Calculated properties

orthorhombic Sr<sub>3</sub>ZrTi<sub>2</sub>N<sub>6</sub> (space group Pmmn, orthorhombic) by r2SCAN meta-GGA -> magnetization M 0.00 μB/atom
monoclinic Na<sub>2</sub>HfO<sub>3</sub> (space group C2/m, monoclinic) by G0W0 from r²SCAN (with r²SCAN's spin-orbit coupling added) -> theoretical direct QP gap (G₀W₀+SOC) 7.32 eV, theoretical G₀W₀+SOC gap difference E<sub>g</sub>(direct) − E<sub>g</sub>(fundamental) 0.00 eV
cubic NaPd<sub>2</sub> (space group Fd-3m, cubic) by r2SCAN meta-GGA -> theoretical band gap 0.00 eV
trigonal BaPbSb<sub>2</sub>(PO<sub>4</sub>)<sub>4</sub>(P<sub>2</sub>O<sub>7</sub>) (space group P3, trigonal) by HSE06 hybrid DFT -> theoretical direct band gap 2.36 eV, theoretical band gap with SOC 2.19 eV